According to r2SCAN meta-GGA, the Ti₃NbFe₆Sb₄ (112) surface [Cmm2, orthorhombic] has a surface energy per unit area of 1.59 J m⁻². According to rev-vdW-DF2, PoTeSe [P2₁3, cubic] has a calculated band-gap energy of 0.00 eV. At the r2SCAN+rVV10 level, AuSbO [P21/m] shows an E_form of -0.77 eV/atom. According to r2SCAN meta-GGA, YPdSb [P6₃mc, hexagonal] has a volume per atom of 22.5 Å^3/atom. At the r2SCAN+U level, ZnPdV₂O₆ [Cm, monoclinic] (remark: the magnetic order is undecided) shows a largest site-resolved magnetic moment of 0.63 Bohr magnetons, a J_s of 0.03 T, a modulus of the electron spin polarization P(E_F) of 30 % and a magnetic energy difference ΔE = E_other − E_FM (lowest-energy other order) of 0.0 meV per magnetic atom. According to r2SCAN meta-GGA, CeTiGe₂ [Pbcm, orthorhombic] has an E_form of -0.54 eV/atom. At the HSE06 hybrid DFT level, Sr₂Fe₃O₆Se [I4̄2m, tetragonal] shows a volume per atom of 19.7 Å^3/atom. According to r2SCAN+rVV10, Ir₂VO₇ [C2/c, monoclinic] has an E_form of -1.35 eV/atom. At the r2SCAN+rVV10 level, ordered Mg₀.₅Hg₀.₅Se [Pmn2₁, orthorhombic] shows a bulk modulus B of 51 GPa. At the r2SCAN meta-GGA level, Ba₂SrAl₂N₄ [Fmmm, orthorhombic] shows a density of 5.05 g/cm³, an energy above the convex hull of competing phases of 187 meV per atom and an atomization energy per atom of 4.54 eV/atom. At the r2SCAN meta-GGA level, VMoC [P31m, trigonal] shows a net spin moment of 0.00 Bohr magnetons per atom. According to r2SCAN meta-GGA, Ba₂PF [Pbca, orthorhombic] has a density of 4.59 g/cm³, an energy above the convex hull of competing phases of 6 meV per atom and an atomization energy per atom of 4.42 eV/atom.